DFT results

r2SCAN run on SrCu5As2 (Immm) finished: Drude plasma frequency = 4.39 eV, rms Fermi velocity ⟨v_F²⟩^(1/2) = 6.26 ×10⁵ m/s, ρ·λ = 16.4 ×10⁻¹⁶ Ω m², ωp,min = 3.83 eV, maximum plasma energy ħω_p = 4.76 eV, ρλ product along the best axis = 14.1 ×10⁻¹⁶ Ω m²
r2SCAN run on CaAuGaAl2 (I4mm) finished: Drude plasma frequency = 5.38 eV, rms Fermi velocity ⟨v_F²⟩^(1/2) = 8.32 ×10⁵ m/s, ρ·λ = 14.8 ×10⁻¹⁶ Ω m², ωp,min = 5.24 eV, maximum plasma energy ħω_p = 5.45 eV, ρλ product along the best axis = 14.7 ×10⁻¹⁶ Ω m²
r2SCAN run on YV2Fe5Co5 (Imm2, orthorhombic) finished: Drude plasma frequency = 2.41 eV, rms Fermi velocity ⟨v_F²⟩^(1/2) = 1.93 ×10⁵ m/s, ρ·λ = 20.8 ×10⁻¹⁶ Ω m², ωp,min = 2.29 eV, maximum plasma energy ħω_p = 2.55 eV, ρλ product along the best axis = 20.3 ×10⁻¹⁶ Ω m²
r2SCAN run on YScCuIn (F-43m) finished: Drude plasma frequency = 3.07 eV, rms Fermi velocity ⟨v_F²⟩^(1/2) = 3.60 ×10⁵ m/s, ρ·λ = 19.6 ×10⁻¹⁶ Ω m²
r2SCAN run on LiLa2Rh4P3 (P-4m2, tetragonal) finished: Drude plasma frequency = 2.63 eV, rms Fermi velocity ⟨v_F²⟩^(1/2) = 3.63 ×10⁵ m/s, ρ·λ = 28.6 ×10⁻¹⁶ Ω m², ωp,min = 1.71 eV, maximum plasma energy ħω_p = 2.99 eV, ρλ product along the best axis = 22.3 ×10⁻¹⁶ Ω m²
r²SCAN+rVV10 run on CaIn4Bi2 (P21/c, monoclinic) finished: Drude plasma frequency = 3.42 eV, rms Fermi velocity ⟨v_F²⟩^(1/2) = 6.32 ×10⁵ m/s, ρ·λ = 28.5 ×10⁻¹⁶ Ω m², ωp,min = 2.74 eV, maximum plasma energy ħω_p = 4.08 eV, ρλ product along the best axis = 21.5 ×10⁻¹⁶ Ω m²
r2SCAN run on Sc3Ni4Zn4 (Immm) finished: Drude plasma frequency = 3.68 eV, rms Fermi velocity ⟨v_F²⟩^(1/2) = 3.97 ×10⁵ m/s, ρ·λ = 15.3 ×10⁻¹⁶ Ω m², ωp,min = 2.95 eV, maximum plasma energy ħω_p = 4.75 eV, ρλ product along the best axis = 9.25 ×10⁻¹⁶ Ω m²
r2SCAN run on WCrRhIr (Pmmm, orthorhombic) finished: Drude plasma frequency = 5.08 eV, rms Fermi velocity ⟨v_F²⟩^(1/2) = 5.50 ×10⁵ m/s, ρ·λ = 11.8 ×10⁻¹⁶ Ω m², ωp,min = 4.64 eV, maximum plasma energy ħω_p = 5.60 eV, ρλ product along the best axis = 10.0 ×10⁻¹⁶ Ω m²
r2SCAN run on Ni5GeB2 (I4/mcm, tetragonal) finished: Drude plasma frequency = 3.65 eV, rms Fermi velocity ⟨v_F²⟩^(1/2) = 3.18 ×10⁵ m/s, ρ·λ = 12.8 ×10⁻¹⁶ Ω m², ωp,min = 3.10 eV, maximum plasma energy ħω_p = 3.89 eV, ρλ product along the best axis = 11.2 ×10⁻¹⁶ Ω m²
r2SCAN run on VIr2Zn (P4/mmm) finished: Drude plasma frequency = 6.58 eV, rms Fermi velocity ⟨v_F²⟩^(1/2) = 6.50 ×10⁵ m/s, ρ·λ = 7.96 ×10⁻¹⁶ Ω m², ωp,min = 6.45 eV, maximum plasma energy ħω_p = 6.84 eV, ρλ product along the best axis = 7.21 ×10⁻¹⁶ Ω m²
r2SCAN run on HfPd2Bi (P4/mmm) finished: Drude plasma frequency = 5.11 eV, rms Fermi velocity ⟨v_F²⟩^(1/2) = 7.51 ×10⁵ m/s, ρ·λ = 15.7 ×10⁻¹⁶ Ω m², ωp,min = 3.65 eV, maximum plasma energy ħω_p = 5.70 eV, ρλ product along the best axis = 13.7 ×10⁻¹⁶ Ω m²
r2SCAN run on FrPtTl (C2/m, monoclinic) finished: Drude plasma frequency = 2.39 eV, rms Fermi velocity ⟨v_F²⟩^(1/2) = 4.02 ×10⁵ m/s, ρ·λ = 37.2 ×10⁻¹⁶ Ω m², ωp,min = 1.95 eV, maximum plasma energy ħω_p = 2.84 eV, ρλ product along the best axis = 27.2 ×10⁻¹⁶ Ω m²